Computed values

We ran HSE06 hybrid DFT on Sn3TiSr (space group #194) and found that its calculated band gap is 0.00 eV.

We ran r2SCAN meta-GGA on Ge(Sb) (site 2 of 2) in Ag2KRb3Sb2 (space group #6) (1 out of 8) and found that its cell length a is 6.715 Å, its unit-cell parameter b is 6.457 Å, its c is 7.008 Å, its mean distance between the dopant and its 2 nearest neighbours is 2.550 Å and its atomic volume change ΔΩ/Ω0 is -0.849 %.